DFT results

Cu2ZnGeTe4 (I-4), In substituting for Zn, 1 in 4
functional: HSE06
remark: doubtful: it includes the strain energy of another functional's geometry
substitutional energy: 0.86 eV

Pd2Si (P4/nmm)
functional: r2SCAN+rVV10
density of states within about 0.2 eV of the Fermi energy: 0.127 states/eV per atom

hexagonal CdS, Ge_S defect, 1-in-24 replacement
functional: HSE06
computed largest gap near E_F: 1.065 eV
computed energy separation between the highest filled and lowest empty states: 1.065 eV
net spin magnetisation per cell: 2 Bohr magnetons
maximum atom-resolved spin moment: 0.537 Bohr magnetons
experiment: undoped CdS (wurtzite, P63mc): band gap = 2.5 eV

Au3In2Bi2 (C2/m)
functional: SG4
remark: doubtful: it includes the strain energy of another functional's geometry
formation energy per atom: -0.04 eV atom⁻¹

NbMo4, thin film exposing the (010) face, roughly 9 Å in thickness, a {110} face of the cubic parent, outermost molybdenum substituted with tungsten
functional: PBEsol
density of states within about 0.2 eV of the Fermi energy: 0.771 states/eV per atom

Zn6S5Te (R3), neutral V_Zn defect (site 1 of 4), calculated in a cell of 24 atoms
functional: r²SCAN
average outward displacement of the defect's nearest neighbors: -0.106 Å
maximum host-atom displacement Δr_max: 0.358 Å

RbMnO4 (Pnma), Tc_Mn defect, 1-in-4 replacement
functional: HSE06
substitutional energy: -3.43 eV

Pd5CuSn2 (Pbam), neutral Cu vacancy, 32-atom cell
functional: r²SCAN
average outward displacement of the defect's nearest neighbors: -0.011 Å
maximum host-atom displacement Δr_max: 0.050 Å

Y5PtS4 (I4/mmm)
functional: PBEsol
density of states within about 0.4 eV of the Fermi energy: 0.506 states/eV per atom

Cs2CaCdI6 (P-3m1), (10-10) surface plane, 7.1 Å thick film
functional: r²SCAN
surface formation energy: 0.07 J/m^2

Mg3Pd2Ag3 (P-62m), (10-10) surface plane, 6.3 Å thick film
functional: mBEEF
remark: doubtful
density of states within about 0.2 eV of the Fermi energy: 0.329 states/eV per atom

IrPdGe2 (Pmn21), (1 0 0) surface plane, 5.4 Å thick film
functional: r2SCAN+SOC
density of states within about 0.2 eV of the Fermi energy: 0.404 states/eV per atom

Fe6PdNi5 (Cmmm), (0 1 0) surface plane, 5.3 Å thick film
functional: HSE12s
computed bandgap: 0.00 eV

FePt5 (P4/mmm), (1 1 0) surface plane, 3.9 Å thick film
functional: r²SCAN
density of states within about 0.2 eV of the Fermi energy: 1.027 states/eV per atom
spin polarization near E_F: -18.27 %
maximum atom-resolved spin moment: 3.620 Bohr magnetons

SrCaNb2O6 (I-42m), (100) surface, 8.4 Å film
functional: HSE06
density of states within about 0.2 eV of the Fermi energy: 0.315 states/eV per atom

Mg3Au2Zn2 (Cmmm)
functional: r²SCAN
density of states within about 0.2 eV of the Fermi energy: 0.261 states/eV per atom

CuSe2, thin film exposing the (10-10) face, film thickness ~10 Å
functional: LDA
vacuum work function: 5.29 eV

Ir2In3 (P-3m1)
functional: PBEsol
computed bandgap: 0.00 eV

2H-CuAlO2 (P63/mmc), Pt_Al defect, dopant: Pt, 25%
functional: r2SCAN+D3(BJ)
computed largest gap near E_F: 0.805 eV
computed energy separation between the highest filled and lowest empty states: 0.000 eV

Ag2In3Sn2 (C2/m), (1 0 0) surface plane, 8.3 Å thick film
functional: PBEsol
vacuum work function: 4.05 eV

WSb2S (C2/m), (1 1 0) surface plane, 9.4 Å thick film
functional: r2SCAN+SOC
remark: doubtful: it includes the strain energy of another functional's geometry
surface formation energy: 0.88 J/m^2

Co2NiAl3 (Cmmm)
functional: EAM (force field)
atomic volume: 13.1 Å^3/atom

TiNbNi (Ima2), (0 1 0) surface plane, 6.1 Å thick film
functional: PBEsol
surface formation energy: 2.52 J/m^2

tetragonal SrCuO2, Bi_Cu defect, 1-in-8 replacement
functional: r²SCAN
substitutional energy: 0.46 eV